DFT results

r2SCAN+rVV10 run on silicon substituted on the hafnium site at the 180° domain wall on (010) in ferroelectric Pca2_1 Hf0.5Zr0.5O2, polar layers in register with the tetragonal pattern kept, cation planes alternating along c, -1% biaxial strain normal to the polar axis, 0 charge state, defect at non-polar parent-cell coordinates (0, 0, 0), one defect per 53 Å² wall area finished: minimum Si bond length at the lowest-energy domain-wall site = 1.67 Å, Bader atomic charge of Si in the minimum-energy configuration at the domain wall = 3.30 e, distance from Si to its nearest bonded neighbor in the preferred domain = 1.68 Å, QTAIM (Bader) net charge of Si in its favored domain = 3.28 e